## alpha-quartz SiO2 (P3221), chromium-on-silicon substitution, charge +1, spin 1/2, about C2 symmetry, nucleus: Si with 4 O at 1.59 to 1.67 Å, 3.17 Å from the atom with the most spin, mean of 2 alike
HSE results
remark: the isotropic part lacks core polarization
isotropic HFCC of ²⁹Si: -4.05 MHz
²⁹Si anisotropic HFCC A_aniso (A∥ = A_iso + 2A_aniso): -0.77 MHz

## 4H-SiC (P63mc), O on C's site next to a vacancy of C, 4H polytype, charge +1, spin 1/2, on the hexagonal site of C and the quasi-cubic site of C, about Cs symmetry, nucleus: Si with 4 C at 1.88 to 1.93 Å, 3.12 Å from the atom with the most spin, mean of 2 alike
r2SCAN on HSE06 geometries results
remark: rough, as it's sensitive to the k-mesh; the isotropic part lacks core polarization
isotropic HFCC of ²⁹Si: -7.26 MHz
²⁹Si anisotropic HFCC A_aniso (A∥ = A_iso + 2A_aniso): -1.00 MHz

## beta-Si3N4 (P63/m), phosphorus-on-silicon substitution, charge -2, spin 1/2, about C1 symmetry, nucleus: Si with 4 N at 1.72 to 1.74 Å, 5.18 Å from the atom with the most spin
PBEsol on HSE06 geometries results
remark: this charge is never the stable one; the isotropic part lacks core polarization
isotropic HFCC of ²⁹Si: -7.84 MHz
²⁹Si anisotropic HFCC A_aniso (A∥ = A_iso + 2A_aniso): -0.39 MHz

## c-Si, complex formed by a substitutional gold impurity and a hydrogen interstitial defect, charge +1, spin 1/2, about C1 symmetry, nucleus: Si with 4 Si at 2.35 to 2.36 Å, 3.78 Å from the atom with the most spin
DD-PBE0 on HSE06 geometries results
remark: the isotropic part lacks core polarization
isotropic HFCC of ²⁹Si: -13.3 MHz
²⁹Si anisotropic HFCC A_aniso (A∥ = A_iso + 2A_aniso): -4.19 MHz

## zincblende SiGe (F-43m), germanium self-interstitial, an ordered alloy, charge +1, spin 1/2, about Cs symmetry, nucleus: Si with 4 Ge at 2.40 to 2.51 Å and 1 Si at 2.44 Å, 2.44 Å from the atom with the most spin, mean of 2 alike
DD-PBE0 on HSE06 geometries results
remark: this charge is never the stable one; the isotropic part lacks core polarization
isotropic HFCC of ²⁹Si: -41.4 MHz
²⁹Si anisotropic HFCC A_aniso (A∥ = A_iso + 2A_aniso): -2.01 MHz

## Si2N2O (Cmc21), interstitial H, charge 0, spin 1/2, about Cs symmetry, nucleus: Si with 1 O at 1.62 Å and 3 N at 1.72 to 1.73 Å, 3.32 Å from the atom with the most spin, mean of 2 alike
HSE results
remark: this charge is never the stable one; the isotropic part lacks core polarization
isotropic HFCC of ²⁹Si: 0.82 MHz
²⁹Si anisotropic HFCC A_aniso (A∥ = A_iso + 2A_aniso): -0.38 MHz